Task: estimate the LDA result for As substituting for O in LaOH [P4/nmm] (1 in 8).
Answer: theoretical energy gap between occupied and unoccupied states 0.000 eV